| Compound | Case | Method | Remark | Result |
|---|---|---|---|---|
| interstitial Si near the interface of SiO2 on Si(001) (model 3) | 2.3 Å into the amorphous SiO2 from interface 1, bonded to 2 O + 2 Si at charge +2, bonded to 3 Si at charge -2 | HSE06 hybrid DFT | one site in one model; one charge is only metastable; includes a wider rearrangement of the stack; the defect moves or rebonds away from this site; not converged with the cell's size; its depth differs with its charge; this method missed its lab check | +1/0 CTL referenced to the VBM of amorphous SiO₂ 1.83 eV; (+1/0) charge transition level below the CBM of amorphous SiO₂ 5.64 eV; energy of the 0/-1 charge transition level above the valence-band maximum of silicon 2.73 eV; E_CBM(Si) − ε(0/-1) -1.60 eV; 0/-1 CTL referenced to the VBM of amorphous SiO₂ 6.18 eV; (0/-1) charge transition level below the CBM of amorphous SiO₂ 1.30 eV |
| oxygen interstitial near the interface between orthorhombic Hf₀.₅Zr₀.₅O₂(100) and amorphous SiO₂ | interface 2, 0.5 Å into a-SiO₂, charge 0: bonded to 1 O + 1 Zr, charge -2: bonded to 1 Hf + 1 Si + 1 Zr | HSE06 hybrid DFT | one site in one model; a metastable level; the defect moves or rebonds away from this site; this method missed its lab check | -1/-2 CTL referenced to the VBM of amorphous SiO₂ 2.08 eV; (-1/-2) charge transition level below the CBM of amorphous SiO₂ 5.39 eV |